r²SCAN predicts that an O atom (of a hydroxyl; neighbours In at 2.18 Å (which has 5 O), In at 2.20 Å (5 O), Zn at 2.45 Å (4 O); H at 0.990 Å; 0.99 Å from the defect) at an O vacancy holding two H (charge +2; as one H on metal and a hydroxyl; the missing O was bonded to 2 In and 2 Ga; nearest metals Ga at 1.8 Å, In at 2.0 Å, Ga at 2.4 Å, In at 2.6 Å and In at 3.7 Å) in a-InGaZnO<sub>4</sub> obtained at a quenching rate of 270 K ps⁻¹ (remark: such values missed their lab check; a learned potential made the glass) has a NQCC C_Q for ¹⁷O of -5.02 MHz and an electric field gradient asymmetry parameter of 0.28.